Calculated properties

alpha-Al₂O₃ (R-3c), Ta interstitial (Taᵢ), ground-state structure at each charge state q / HSE06 hybrid DFT (remark: the same atoms are lower as another defect; a doubtful state; the supercell may bias an open shell's anisotropy; not checked against measurements) / shift of the defect formation energy on -1.5% hydrostatic volume change, q = +4, Fermi level pinned at the valence band maximum: 616 meV / shift of the defect formation energy on +1.5% hydrostatic volume change, q = +4, Fermi level pinned at the valence band maximum: -602 meV / change in defect formation energy at -2% biaxial strain in the (001) plane for charge state +4, with the Fermi level at the VBM: 1295 meV / change in defect formation energy at +2% biaxial strain in the (001) plane for charge state +4, with the Fermi level at the VBM: -352 meV / change in defect formation energy at -1% strain under uniaxial stress along [100], charge state +4, Fermi level at the VBM: 224 meV / change in defect formation energy at +1% strain under uniaxial stress along [100], charge state +4, Fermi level at the VBM: -66 meV
ferroelectric orthorhombic HfO₂, complex formed by a Ta-for-Hf substitution and a H interstitial (Ta_Hf–Hᵢ), ground-state structure at each charge state q / HSE06 hybrid DFT (remark: not checked against measurements) / ΔEf (q = 0) at a hydrostatic volume change ΔV/V0 = -1.5%: -26 meV / ΔEf (q = 0) at a hydrostatic volume change ΔV/V0 = +1.5%: 26 meV / strain-induced shift in formation energy under -2% in-plane biaxial strain on (001), charge state q = 0: -62 meV / strain-induced shift in formation energy under +2% in-plane biaxial strain on (001), charge state q = 0: 21 meV / ΔEf (q = 0) at -1% strain under uniaxial stress along [100]: -28 meV / ΔEf (q = 0) at +1% strain under uniaxial stress along [100]: 24 meV
gallium nitride GaN, complex formed by a Zn-for-Ga substitution and a N vacancy (Zn_Ga–V_N), ground-state structure at each charge state q / HSE06 hybrid DFT (remark: not checked against measurements) / ΔEf (q = 0) at a hydrostatic volume change ΔV/V0 = -1.5%: -28 meV / ΔEf (q = 0) at a hydrostatic volume change ΔV/V0 = +1.5%: 12 meV / strain-induced shift in formation energy under -2% in-plane biaxial strain on (001), charge state q = 0: -127 meV / strain-induced shift in formation energy under +2% in-plane biaxial strain on (001), charge state q = 0: 4 meV / change in defect formation energy at -1% strain under uniaxial stress along [100] for charge state 0, most favorable orientation: -16 meV / change in defect formation energy at +1% strain under uniaxial stress along [100] for charge state 0, most favorable orientation: 6 meV
wurtzite AlN (P63mc), Ga on Al's site next to S on N's site, in its lowest form at each charge / HSE06 hybrid DFT (remark: not checked against measurements) / ΔEf (q = 0) at a hydrostatic volume change ΔV/V0 = -1.5%: 331 meV / ΔEf (q = 0) at a hydrostatic volume change ΔV/V0 = +1.5%: -324 meV / strain-induced shift in formation energy under -2% in-plane biaxial strain on (001), charge state q = 0: 537 meV / strain-induced shift in formation energy under +2% in-plane biaxial strain on (001), charge state q = 0: -554 meV / change in defect formation energy at -1% strain under uniaxial stress along [100] for charge state 0, most favorable orientation: 93 meV / change in defect formation energy at +1% strain under uniaxial stress along [100] for charge state 0, most favorable orientation: -104 meV
4H-SiC (P63mc), B on Si's site next to C on Si's site, in its lowest form at each charge / HSE06 hybrid DFT (remark: not checked against measurements) / shift of the defect formation energy on -1.5% hydrostatic volume change, q = +1, Fermi level pinned at the valence band maximum: -288 meV / shift of the defect formation energy on +1.5% hydrostatic volume change, q = +1, Fermi level pinned at the valence band maximum: 274 meV / change in defect formation energy at -2% biaxial strain in the (001) plane for charge state +1, with the Fermi level at the VBM: -650 meV / change in defect formation energy at +2% biaxial strain in the (001) plane for charge state +1, with the Fermi level at the VBM: 567 meV / strain-induced shift in formation energy for the lowest-energy defect orientation, uniaxial stress along [100], -1% strain, q = +1, EF = E_VBM: -122 meV / strain-induced shift in formation energy for the lowest-energy defect orientation, uniaxial stress along [100], +1% strain, q = +1, EF = E_VBM: 65 meV